Simulation summary

Q: What does r2SCAN meta-GGA give for D0a NbPt3(1 0 2)?
A: The workfunction is 5.03 eV.